Crystal & Symmetry & System & Method & Remark & Result \\
\hline
wurtzite GaN & P63mc & F on N's site next to In on Ga's site, charge +1, spin 1/2, about Cs symmetry, nucleus: N with 3 Ga at 1.92 Å and 1 In at 2.12 Å, 2.12 Å from the atom with the most spin & HSE06 & this charge is never the stable one & isotropic part of the nitrogen-14 hyperfine tensor 26.8 MHz; axial part b of the ¹⁴N hyperfine interaction (A∥ = a$_{iso}$ + 2b) 4.04 MHz; e²Qq/h (¹⁴N) -0.28 MHz; η$_{EFG}$ 0.86; net unpaired spin inside the atomic Voronoi polyhedron 0.083 electrons; integrated s spin density inside the atomic PAW sphere 0.009 electrons \\
BN & F-43m & B on N's site, charge +1, spin 1/2, about Cs symmetry, nucleus: N with 4 B at 1.54 to 1.59 Å, 2.39 Å from the atom with the most spin & HSE06 & the ground state is unsure & isotropic part of the nitrogen-14 hyperfine tensor 8.37 MHz; axial part b of the ¹⁴N hyperfine interaction (A∥ = a$_{iso}$ + 2b) 3.10 MHz; e²Qq/h (¹⁴N) 0.73 MHz; η$_{EFG}$ 0.76; net unpaired spin inside the atomic Voronoi polyhedron 0.046 electrons; integrated s spin density inside the atomic PAW sphere 0.003 electrons \\
wurtzite AlN & P63mc & Mg on Al's site next to Y on Al's site, charge 0, spin 1/2, about Cs symmetry, nucleus: N with 2 Al at 1.87 to 1.88 Å, 1 Mg at 2.12 Å and 1 Y at 2.17 Å, with the most spin & DD-PBE0 on HSE06 geometries & - & isotropic part of the nitrogen-14 hyperfine tensor 22.4 MHz; axial part b of the ¹⁴N hyperfine interaction (A∥ = a$_{iso}$ + 2b) 33.5 MHz; e²Qq/h (¹⁴N) 5.26 MHz; net unpaired spin inside the atomic Voronoi polyhedron 0.710 electrons \\
beta-N$_{4}$Si$_{3}$ & - & Ir$_{i}$ defect, charge +2, spin 1/2, about Ci symmetry, nucleus: N with 3 Si at 1.78 to 1.80 Å and 1 Ir at 2.26 Å, 2.26 Å from the atom with the most spin, mean of 2 alike & DD-PBE0 on HSE06 geometries & - & isotropic part of the nitrogen-14 hyperfine tensor 1.71 MHz; axial part b of the ¹⁴N hyperfine interaction (A∥ = a$_{iso}$ + 2b) 0.32 MHz; e²Qq/h (¹⁴N) 0.81 MHz; net unpaired spin inside the atomic Voronoi polyhedron 0.001 electrons \\